Simulation summary

Q: What does r2SCAN with semicore states give for a Zn atom (bonded to 4 O at 1.93 to 2.00 Å) in low-density amorphous InGaZnO₄ (5.53 g/cm³) (defect-free, quenched sample 1) (remark: such values missed their lab check; a learned potential made the glass)?
A: The nuclear quadrupole coupling constant C_Q of ⁶⁷Zn is -15.8 MHz.